MgIn2Te3 (R3m) | r2SCAN+rVV10 | V/N 31.9 Å³/atom